Formula & Symmetry & Case & Theory & Remark & Result & measured \\
\hline
Ba$_2$PbSnO$_6$ & #87 & at 6 gigapascals & DFT-r2SCAN & - & hole conductivity effective mass (directional harmonic mean) 1.505 m_e & - \\
In$_2$Al$_2$P$_3$Sb & #38 & Ima2 ordered phase & rev-vdW-DF2 & - & hole conductivity effective mass (directional harmonic mean) 0.162 m_e; polycrystalline shear modulus in the Voigt-Reuss-Hill approximation 32.58 GPa; Hill-averaged Young's modulus 83.00 GPa; highest Γ-point phonon frequency of the simulation cell 398.3 cm⁻¹; energy relative to the Cmm2 ordering 8.864 meV atom⁻¹; Hill-averaged Poisson ratio 0.274 & - \\
cubic PbZrO3 & Pm-3m & - & SCAN & doubtful & hole conductivity effective mass (directional harmonic mean) 1.579 m_e & - \\
Sr$_2$HfSnO$_6$ & #12 & at 1.5 gigapascals & optB88-vdW & doubtful & hole conductivity effective mass (directional harmonic mean) 2.206 m_e & - \\
wurtzite SiC & - & - & DFT (LDA) & - & hole conductivity effective mass (directional harmonic mean) 0.746 m_e & SiC (6H, P63mc): hole mass = 1 m_e (single overall value) \\
TiGeO$_4$ & #113 & - & PBE+U & - & hole conductivity effective mass (directional harmonic mean) 1.606 m_e & - \\
InGaO$_3$ II & - & (11-20) biaxial strain, ε = -3% & GLLB-SC & - & hole conductivity effective mass (directional harmonic mean) 1.773 m_e & - \\
SnSiO$_4$ & #4 & strained +5.4% in shear between [100] and [010] & RPBE & doubtful & hole conductivity effective mass (directional harmonic mean) 5.927 m_e & - \\
TiSn$_2$O$_6$ & #5 & - & DFT-PBEsol & doubtful & hole conductivity effective mass (directional harmonic mean) 3.534 m_e & - \\
GeSi$_2$N$_4$ & #6 & (100) biaxial strain, ε = -1.6% & PBE+D3(BJ) & doubtful & hole conductivity effective mass (directional harmonic mean) 1.191 m_e & - \\
K2PtBr6 & Fm-3m & at 2 GPa & DFT (LDA) & doubtful & hole conductivity effective mass (directional harmonic mean) 0.769 m_e & - \\
YScTa$_2$O$_8$ & #3 & (001) biaxial strain, ε = -1.6% & DFT-PBEsol & doubtful & hole conductivity effective mass (directional harmonic mean) 2.295 m_e & - \\
AlB3N4 & Pmm2 & at 4.5 GPa & rev-vdW-DF2 & doubtful & hole conductivity effective mass (directional harmonic mean) 1.123 m_e & - \\
Li2TaNbO6 & C2 & -4.5% biaxial strain in the (001) plane & DFT-PBE & doubtful & hole conductivity effective mass (directional harmonic mean) 1.477 m_e & - \\
SiCO$_4$ & #20 & ε = -3.6% along [001], all other strain components zero & DFT-PBEsol & - & hole conductivity effective mass (directional harmonic mean) 1.843 m_e; strain energy 5.098 meV atom⁻¹; longitudinal stress in uniaxial tension (+) or compression (−) -3.856 GPa & - \\
WMo3S8 & Imm2 & -1% biaxial strain in the (010) plane & PBE+D3(BJ) & - & hole conductivity effective mass (directional harmonic mean) 0.748 m_e; strain energy 3.413 meV atom⁻¹; average in-plane stress (tensile positive) -2.990 GPa & - \\
K$_5$PS$_4$Cl$_2$ & #38 & - & DFT-PBE & doubtful & hole conductivity effective mass (directional harmonic mean) 3.028 m_e & - \\
LiNbO$_3$ & #12 & +1.6% strain applied along the [100] axis & DFT-PBEsol & doubtful & hole conductivity effective mass (directional harmonic mean) 1.491 m_e & - \\
BaSrTi$_2$O$_6$ & #8 & (001) biaxial strain, ε = +1.5% & DFT-PBE & - & hole conductivity effective mass (directional harmonic mean) 1.374 m_e; strain energy 1.010 meV atom⁻¹; average in-plane stress (tensile positive) 1.171 GPa & - \\
ordered CdS0.25Se0.25Te0.5 & Pm, monoclinic & at 0.5 GPa & PW91 & doubtful & hole conductivity effective mass (directional harmonic mean) 0.456 m_e & - \\
ordered In0.25Ga0.25Al0.5P & R3m, rhombohedral & -0.75% uniaxial strain along [0001] & DFT (LDA) & - & hole conductivity effective mass (directional harmonic mean) 0.342 m_e & - \\
Mg$_2$Zn$_2$Si$_4$P$_3$N$_5$ & #1 & -2% strain applied along the [100] axis & DFT-PBE & - & hole conductivity effective mass (directional harmonic mean) 1.391 m_e; strain energy 4.175 meV atom⁻¹; longitudinal stress in uniaxial tension (+) or compression (−) -4.772 GPa & - \\
HfTiO$_4$ & #11 & at 1.5 gigapascals & DFT-PBE & doubtful & hole conductivity effective mass (directional harmonic mean) 1.932 m_e & - \\
SnGeS$_4$ & #10 & strained +4.5% in shear between [010] and [001] & PBE+D3(BJ) & doubtful & hole conductivity effective mass (directional harmonic mean) 1.132 m_e & - \\